bare (111) face of platinum, full inhibitor layer of pyridine (bound by pyridine → C5H4N* + ½ H2), supercell area 1.67 nm², surface density 4.2 molecules per nm²; r2SCAN+rVV10; mean length of the C-Pt bonds to the surface 2.00 Å; mean length of the N-Pt bonds to the surface 2.05 Å; mean Bader charge of a molecule's largest adsorbed fragment -0.15 e; change in the cell's dipole moment from the uninhibited surface (positive if its positive end points outward) 2.88 e Å